r²SCAN+rVV10 run on Ca:Hf0.5Zr0.5O2 in the antipolar Pbca phase, 3.12 cation% Ca, with compensating V_O on 1.56% of O sites, epitaxially strained to the (111) plane of the polar phase at -1% biaxial strain, in its own lowest-energy orientation, single Zr16Hf15CaO63 SQS (remark: not checked against measurements) finished: energy relative to the polar Pca21 film = -18.0 meV per formula unit
r²SCAN+rVV10 run on slab model of the monoclinic Hf0.5Zr0.5O2 (110) surface (P21/c, free-standing, 3 cation layers), Hf/Zr/Hf/Zr plane sequence, bare faces (remark: not checked against measurements; it may have no barrier to the lower form; only metastable) finished: mean bond length of O bound to 2 cations (at the face with the higher vacuum level) = 2.00 Å, mean Bader charge of O bound to 2 cations (at the face with the higher vacuum level) = -1.25 e, mean bond length of O bound to 3 cations (at the face with the higher vacuum level) = 2.13 Å, mean Bader charge of O bound to 3 cations (at the face with the higher vacuum level) = -1.31 e
r²SCAN+rVV10//rev-vdW-DF2 run on Ru(0001) surface reaction H* + Zn(C2H5)* → C2H6* + Zn* (remark: this method puts whole depositions too far uphill) finished: reaction energy (each species adsorbed separately) = -0.02 eV
r²SCAN+rVV10 with HSE06 band edges run on 3R-MoS2 (R3m), C on Mo's site finished: highest stable charge = 0.00 e, lowest stable charge = -2 e
DLPNO-CCSD(T)/CBS//B3LYP-D4 plus ωB97M-V/SMD solvation run on aqueous Ga-P scission with HF as the etching species (Ga(OH)2(H2O)-PH2 cluster for GaP), no further explicit waters, etchant at 1 mol/L, a path on which the metal first binds the new group (remark: this method missed its lab check; the change with temperature is unreliable; the metal has fewer neighbors than in many solids, so may react far more easily than its film; the metal may hold too few waters; ωB97M-V's barriers on metals are below measured ones) finished: log10 of the Eyring rate per bond in s⁻¹ (80 °C, 1 mol/L of etchant) = 0.6
ωB97M-V//ωB97X-D3(BJ) run on gaseous Rh(NMe2)2, name: bis(dimethylamido)rhodium finished: electronic energy of the quartet relative to the doublet = 0.48 eV
DD-RSH-CAM run on hexagonal CdS, Si(Cd) defect (remark: a further charge may be stable) finished: highest stable charge = 2 e, lowest stable charge = 0.00 e
ωB97M-V//ωB97X-D3(BJ) run on loss of Cl⁻ from gaseous NbCl5(AsH3)⁻ to give NbCl4(AsH3) (remark: not checked against measurements) finished: dissociation energy at 0 K = 2.44 eV
scalar-relativistic LDA run on an isolated pair of neutral Mn and Se atoms, lowest electronic state found, spin-unrestricted (remark: unlike r2SCAN's) finished: net number of unpaired spins (1 Å apart) = 1, net number of unpaired spins (1.1 Å apart) = 1, net number of unpaired spins (1.2 Å apart) = 1, net number of unpaired spins (1.3 Å apart) = 1, net number of unpaired spins (1.4 Å apart) = 3
HSE06 hybrid DFT run on ZrCuSiAs (P4/nmm), cell and coordinates from the r²SCAN meta-GGA finished: product ρλ of resistivity and mean free path (constant mean free path, along a) = 25.3 ×10⁻¹⁶ Ω m², product ρλ of resistivity and mean free path (constant mean free path, along c) = 73.7 ×10⁻¹⁶ Ω m², product ρλ of resistivity and mean free path (constant mean free path, from the conductivity's mean over directions) = 32.4 ×10⁻¹⁶ Ω m²
detailed balance with unit sticking on optB88-vdW//rev-vdW-DF2 run on SiF3CH3 on Ir(111) (remark: the same calculation in rev-vdW-DF2 missed its lab check on binding energies) finished: log10 of the desorption rate constant in s⁻¹ (200 °C) = 11.7, log10 of the desorption rate constant in s⁻¹ (300 °C) = 12.2, log10 of the desorption rate constant in s⁻¹ (400 °C) = 12.6
HSE06 ΔSCF run on Al2O3 on As-terminated GaAs(001), mean line of the regular As atoms inside the GaAs in a stack (remark: one small model of the interface) finished: difference of the As 3d binding energy from that of gaseous AsH3 (the solid's counted from the valence band maximum of GaAs, and the gas's from the vacuum level) = -8.40 eV
r²SCAN+rVV10//rev-vdW-DF2 run on H atom transfer from adsorbed CH3NH2 to the Si-terminated (112) surface of tetragonal WSi2, leaving CH2NH2* (remark: not checked against measurements) finished: reaction energy (each species adsorbed separately) = -0.05 eV
HISS run on interstitial O in amorphous In-Ga-Zn-O with an In:Ga:Zn atomic ratio of 4:2:3, at a site where it rests at charge 0 as a peroxide ion, with O bonded to Ga at 1.89 Å, Zn at 2.09 Å, and O bonded to Ga at 2.05 Å, Zn at 2.25 Å, In at 2.40 Å, Fermi level at the conduction band minimum, against ½O2 (remark: a learned potential made the glass; not checked against measurements, and a related check on crystals missed; a single hole may be bound too weakly; one site in one model) finished: formation energy (charge -1) = 0.61 eV
RPBE//rev-vdW-DF2 run on decomposition of surface-bound CH3CH(CH3)CH(CH3)CH3 to CH3CH(CH3)C(CH3)CH3* and H* on Ru/Si-terminated CsCl-type RuSi (110) (remark: the barrier may be too low, as DFT didn't follow the whole path) finished: energy of the transition state relative to the gas-phase reactant = 2.23 eV
HSE06 ΔSCF on r²SCAN+rVV10 geometries run on a-Al2O3 (7.2 F/nm²), surface Al atom (bonded to 3 O and F, and to Cl of the adsorbate; 1.4 Å below the adsorbate-free surface's top heavy atom) beside intact adsorbed BCl3, coverage 0.90 × 10¹⁴ cm⁻² (remark: its lab check passed, but had no case like this; one small patch, and a learned potential made the glass; the surface is metastable, as it has a lower form; partly dissociated, with a bond stretched by over 18%; its calibration, in a metal, may not carry over; at best metastable, as a reacted form is lower; a bond of the surface opens) finished: core-level Al 2p3/2 binding energy (from the vacuum level of the adsorbate-free surface, calibrated to one measured line) = 81.63 eV
HSE06 (relaxed in HSE06) run on F-doped amorphous In-Ga-O (one F_O, In:Ga = 1:1), site-averaged (remark: a learned potential made the glass; not checked against measurements; some sites trap no further electrons; some of its traps are shallow in r2SCAN, and may ionise in a larger cell) finished: transition level below conduction band (+1/-1) = -0.73 eV
r²SCAN with a full core hole run on amorphous oxide with a metal composition of In:Ga:Zn = 3:1:2, O atom (neighbours Ga at 1.86 Å (which has 4 O), Ga at 1.96 Å (4 O), In at 2.27 Å (5 O), In at 2.57 Å (6 O); 2.08 Å from the defect) at an O vacancy (charge 0; the missing O was bonded to 1 In, 2 Ga and 1 Zn; nearest metals In at 1.7 Å, Ga at 2.0 Å, Zn at 2.1 Å, Ga at 2.2 Å and In at 3.7 Å) (remark: such values missed their lab check; a learned potential made the glass; it may ionize in a larger cell) finished: shift of the onset of the O K-edge absorption (relative to the same atom without the defect) = -0.18 eV, shift of the centroid of the O K-edge absorption (relative to the same atom without the defect) = -0.37 eV
HSE06 on r²SCAN geometries run on melt-quenched amorphous InGaZnO4 (quench rate 270 K/ps), Ga atom (neighbours O at 1.81, 1.87 and 1.88 Å; H at 1.62 Å; nearest metal Zn at 2.83 Å; 1.62 Å from the defect) at an O vacancy holding one H (charge 0; as H on metal; the missing O was bonded to 2 In and 1 Ga; nearest metals Ga at 1.7 Å, In at 2.3 Å, In at 3.3 Å, Ga at 3.5 Å and Zn at 3.7 Å) (remark: a learned potential made the glass; this form is never the stable one in HSE06) finished: net s spin on the atom (in its PAW sphere) = 0.003 electrons, net p spin on the atom (in its PAW sphere) = 0.004 electrons, net d spin on the atom (in its PAW sphere) = 0.001 electrons
ωB97M-V without VV10//ωB97X-D3(BJ) run on gaseous Mo(NtBu)2Cl2, name: bis(tert-butylimido)dichloromolybdenum (remark: not checked against measurements) finished: mean static electronic polarizability = 28.4 Å³
r2SCAN meta-GGA run on N dangling bond (backed by three Ga) with added H near the interface of Al2O3 on Al0.25Ga0.75N(0001), 1.2 Å deep in Al0.25Ga0.75N, interface 2, N-face (000-1) Al0.25Ga0.75N/Al2O3 (remark: one site in one model; a lower structure may be missing; not checked against measurements) finished: passivation reaction energy (negative if exothermic) exchanging atoms with H2 molecules (Fermi level at mid-gap of Al0.25Ga0.75N) = -1.98 eV
r2SCAN meta-GGA run on amorphous oxide with a metal composition of In:Ga:Zn = 2:1:3, O atom (bonded to 1 In, 1 Ga and 2 Zn; 3.76 Å from the defect) at interstitial H (charge -1; as a hydroxyl; nearest metals Zn at 2.4 Å, Zn at 2.6 Å, In at 2.7 Å, In at 2.7 Å and Zn at 2.8 Å) (remark: not checked against measurements; a learned potential made the glass; it may ionize in a larger cell; metals trap two of the electrons, and in HSE06 such forms are almost never as stable as charge +1; includes a lasting rearrangement of the glass; without the cell's charged background, about 0.2 eV higher per unit of positive charge; with the core hole its sign may differ) finished: initial-state O 1s binding-energy shift (relative to its element's mean in the defect-free film) = 0.46 eV, initial-state O 1s binding-energy shift (relative to the same atom without the defect) = -0.17 eV
r²SCAN+rVV10//rev-vdW-DF2 run on the reaction Ti(NH2)I* → Ti(NH)I* + H* on N/Ti-terminated TiN(100) (remark: the same calculation in rev-vdW-DF2 missed its lab check; the barrier may be too low, as DFT didn't follow the whole path) finished: activation barrier from the adsorbed reactant = 0.83 eV
r2SCAN meta-GGA run on w-AlN, (Be(Al) + V(Al)) complex, spin-polarized, total moment 2 μB at charge state +2 and 1 μB at charge state +1 (remark: the same atoms are lower as another defect; such barriers missed their lab check, and real ones can be far lower) finished: classical capture barrier from the configuration-coordinate curves (hole capture at charge +1) = 0.04 eV, Marcus capture barrier (hole capture at charge +1) = 0.04 eV
PBEsol on r²SCAN geometries run on Ti_W in a-W2N, site-averaged (remark: not checked against measurements; a learned potential made the glass; sites were chosen for an easy hop of the host's atom) finished: binding energy to a neighbouring W vacancy (positive if they attract) = 0.05 eV, activation energy of the vacancy hop relative to W's own (barrier difference less binding) = -0.89 eV
ωB97M-V/SMD//B3LYP-D4 run on first transition state in the aqueous cleavage of the Si-C bond of Si(CH2SiH3)2F-CH2SiH3 (a cluster model of SiC or SiCO) by water, 3 further explicit waters, in pure water, associative path; at this point: Si-O forms finished: Si-C Wiberg bond order (bond to the leaving group) = 0.74, intrinsic atomic orbital charge on the central Si = 1.59 e, intrinsic atomic orbital charge on the leaving C = -1.09 e, Si-O Wiberg bond order (forming bond) = 0.37
rev-vdW-DF2 run on the reaction CNH2* → CNH* + H* on Ni/Si-terminated NiSi(111) (remark: this method missed its lab check) finished: activation barrier from the adsorbed reactant = 0.80 eV
HSE06 on r²SCAN geometries run on amorphous oxide with a metal composition of In:Ga:Zn = 10:1:1, In atom (neighbours O at 2.03, 2.09, 2.09 and 2.24 Å; nearest metal In at 3.15 Å; 2.23 Å from the defect) at an O vacancy (charge +1; the missing O was bonded to 3 In and 1 Zn; nearest metals In at 2.2 Å, In at 2.2 Å, Zn at 2.7 Å, In at 2.8 Å and Zn at 3.7 Å) (remark: not checked against measurements; a learned potential made the glass; this method's Ga and In couplings were 30 to 70% too small in two measured radicals; the isotropic part lacks core polarization; this form is never the stable one in HSE06) finished: isotropic ¹¹⁵In hyperfine coupling = 290 MHz, principal ¹¹⁵In hyperfine value (smallest in size) = 269 MHz, principal ¹¹⁵In hyperfine value (middle in size) = 270 MHz, principal ¹¹⁵In hyperfine value (largest in size) = 330 MHz
r²SCAN+rVV10 run on clean (110) facet of W, reaction Hf(MeCp)2Me(OMe) → Hf(MeCp)2(OMe)* + Me* (Hf(MeCp)2Me(OMe) = methoxo(methyl)bis(methylcyclopentadienyl)hafnium) at a full inhibitor layer of 3-hexyne (bound by hexyne → C6H9* + ½ H2; 3.4 per nm²), slab cell with a surface area of 1.48 nm² (remark: not checked against measurements) finished: transition-state energy (relative to the separated reactants) = 2.38 eV, activation barrier (from the adsorbed state) = 3.12 eV, shift of the transition-state energy by the inhibitor (inhibited less uninhibited surface, each at its best site) = 5.46 eV
ωB97M-V/C-PCM//B3LYP-D4 run on aqueous oxidation of the Ge-Ge bond of GeH2(GeH3)-GeH3 (a cluster model of germanium) by H2O2 with H3O⁺, 3 additional explicit water molecules, 1 M preassociated etchant, single-step oxidation (remark: this method missed its lab check; probably too high, as this functional overestimates saddles with a long O-O bond; ωB97M-V's barriers for Ge and SiGe are far above those from measured etch rates) finished: Gibbs energy barrier at 25 °C (largest rise from the reactants or any minimum reached first) = 143.4 kJ/mol, log10 of the Eyring rate per bond in s⁻¹ (25 °C, 1 mol/L of preassociated etchant) = -12.3
harmonic transition-state theory on r²SCAN+rVV10//rev-vdW-DF2 run on dissociation of adsorbed RhCl(CO)2 into adsorbed Rh(CO)2 and Cl on CO-precovered Rh(111) (7.9 CO per nm²), lateral cell area: 1.01 nm² (remark: the same calculation in rev-vdW-DF2 missed its lab check on clean surfaces' barriers; an adsorbed state may be short-lived; the barrier may be too high, as the path starts above the reactants' lowest state; the layer rearranges into a higher form than its reference, and a lower one may exist; the slab's lower magnetic state isn't used; may be too fast, as any rise to the separated fragments isn't counted) finished: log10 of the forward rate constant in s⁻¹ (200 °C) = 7.4, log10 of the forward rate constant in s⁻¹ (300 °C) = 8.5, log10 of the forward rate constant in s⁻¹ (400 °C) = 9.2
harmonic transition-state theory on optB88-vdW//rev-vdW-DF2 run on reaction Sc(acac)3* → Sc(acac)2* + acac* on Sc/Si-terminated ScSi(010) (axes c < a < b), acac: acetylacetonate (remark: the same calculation in rev-vdW-DF2 missed its lab check on barriers; the program warned about an electronic state) finished: log10 of the forward rate constant in s⁻¹ (200 °C) = 4.6, log10 of the forward rate constant in s⁻¹ (300 °C) = 6.2, log10 of the forward rate constant in s⁻¹ (400 °C) = 7.4, log10 of the backward rate constant in s⁻¹ (300 °C, per site at unit coverages) = -0.1, log10 of the reaction probability per collision from the gas (300 °C) = 0.0